We ran PBEsol on lanthanum pyrosilicate (space group C2/m) and found that its me* is 0.64 mₑ.